zinc blende GaAs, vacancy-silicon pair (VGa–SiGa), charge 0, Cs symmetry, local vibrational mode: the 3rd highest of 3 / r2SCAN (remark: the ground state's spin is unsure) / proportion of the vibrational mode's kinetic energy localised on the silicon of the defect: 0.81 / fractional contribution to the mode's kinetic energy from the largest contributor of 3 arsenic atoms 2.41 Å from the defect's silicon: 0.06 / proportion of the vibrational mode's kinetic energy carried by an As neighbour 2.41 Å away from the Si of the defect (2nd greatest share of 3 such neighbours): 0.05 / proportion of the vibrational mode's kinetic energy carried by an As neighbour 2.41 Å away from the Si of the defect (3rd greatest share of 3 such neighbours): 0.05 / angle of the mode eigenvector to a ⟨100⟩ axis at the defect's silicon atom: 7 deg